Calculated properties

DFT (r2SCAN) gives CdHg3Te4 (R3m) (at 0.5 GPa) a minimum optical phonon frequency ω_min at the Γ point (imaginary modes negative) of 17.25 1/cm.
DFT (PBEsol) predicts that Sn6SiO8 (F-43m) (remark: doubtful: the cells may differ in a second way, such as a distortion that only some of them made, so their differences needn't come from the stated change) has a directionally averaged long-wavelength refractive index of 2.391.
DFT (PBEsol) gives ilmenite-type zinc metagermanate (R-3) (ε_biax = +1.2% in the (0001) plane) a minimum optical phonon frequency ω_min at the Γ point (imaginary modes negative) of 122.3 1/cm, an average high-frequency dielectric constant of 4.553, a directionally averaged long-wavelength refractive index of 2.134 and an optical anisotropy Δn (n_e − n_o) of -0.063.
MACE-MPA-0 (machine-learned potential) predicts that MgZnGe2As4 (I-4) has a minimum optical phonon frequency ω_min at the Γ point (imaginary modes negative) of 61.72 1/cm.
DFT (r2SCAN) predicts that MgGa4P4S (R3m) (with the lattice vectors of CdGa4P4S) has a minimum optical phonon frequency ω_min at the Γ point (imaginary modes negative) of 50.13 1/cm, an average high-frequency dielectric constant of 8.157 and a directionally averaged long-wavelength refractive index of 2.856.
DFT (PBEsol) predicts that Hf4AsGeN2 (P-6m2) (with the lattice vectors of Hf4AuGeN2) has a basal-plane ρ_e-ph at 300 K of 17.67 μΩ-cm, a 300 K lattice-scattering resistivity along c of 42.05 μΩ-cm, an electron-phonon mass enhancement parameter λ of 0.442 and an electron mean free path (EMFP) at 300 K of 7.078 nm.
Stillinger-Weber (force field) gives CdZn3S2Te2 (R3m) (remark: without LO-TO splitting) a highest-frequency Γ mode without LO–TO splitting of 435 1/cm.
vdW-DF2 predicts that Ta2SiGe (P2/m) has a D(E) averaged from about 0.2 eV below to about 0.2 eV above E_F of 0.482 states/eV per atom and a ⟨v_F⟩ of 6.587 10⁵ m/s.
optPBE-vdW gives stannite-type Cu2HgSnS4 a minimum optical phonon frequency ω_min at the Γ point (imaginary modes negative) of 39.94 1/cm.
DFT (PBEsol) predicts that Mg3Zn3S2Te4 (P1) (remark: doubtful) has an ε_s of 9.7.
DFT (r2SCAN) predicts that CaHN (I4mm) has a minimum optical phonon frequency ω_min at the Γ point (imaginary modes negative) of 248.5 1/cm, an average high-frequency dielectric constant of 4.185 and a directionally averaged long-wavelength refractive index of 2.046.
hybrid DFT (HSE06) gives Rb2AuCl (Cmcm) (under uniaxial strain of -1.2% in the [010] direction) an a of 4.796 Å, a cell parameter along the b axis of 26.00 Å, a unit cell dimension c of 4.845 Å, a mass per unit volume of 4.434 g cm⁻³, a mean nearest-neighbor separation of 3.177 Å and a min. Au–1NN distance of 3.011 Å.
DFT (r2SCAN) predicts that Rh2CdHg3 (Cmmm) (under uniaxial strain of +1.5% in the [010] direction) has an a of 4.208 Å, a cell parameter along the b axis of 13.07 Å, a unit cell dimension c of 3.938 Å, a mass per unit volume of 14.10 g cm⁻³, a mean nearest-neighbor separation of 2.842 Å and a min. Cd–1NN distance of 2.882 Å.
DFT (r2SCAN) predicts that Cr2InB2 (Cmmm) has a ΔH_f of -0.06 eV atom⁻¹.
DFT (PBEsol) gives scandium orthovanadate (Cmcm) an ε_s of 14.6.
DFT (r2SCAN) gives MgPdGa (P-6m2) a ΔH_f of -0.56 eV atom⁻¹.
AM05 gives LaSn2 (Fd-3m) (with the lattice vectors of LaIn2) a D(E) averaged from about 0.2 eV below to about 0.2 eV above E_F of 0.762 states/eV per atom.
DFT (r2SCAN) predicts that CdHg2Zn2Te5 (R3m) has a mass per unit volume of 6.527 g cm⁻³, a mean nearest-neighbor separation of 2.739 Å, an a of 4.504 Å, a unit cell dimension c of 55.72 Å and an average Te-site bond length (4 nearest neighbors) of 2.770 Å.
DFT (r2SCAN) gives SrFI (P4/nmm) a cell volume per atom of 27.7 Å³ per atom.
DFT (r2SCAN) gives InAlN2 (R-3m) (at a pressure of 12 GPa) a minimum optical phonon frequency ω_min at the Γ point (imaginary modes negative) of 211.0 1/cm and a phonon thermal conductivity perpendicular to the c-axis at 300 K of 22.05 W/(m K).
DFT (r2SCAN) predicts that Zr2VN3 (Immm) has a ΔH_f of -1.70 eV atom⁻¹.
AM05 predicts that TiRu5 (P-62m) has a D(E) averaged from about 0.2 eV below to about 0.2 eV above E_F of 1.208 states/eV per atom.
r2SCAN+D3(BJ)-ATM predicts that WV3C4 (P-6m2) has a ΔH_f of -0.18 eV atom⁻¹.
DFT (PBEsol) predicts that NaCuS (P4/nmm) has a compression modulus of 54 GPa.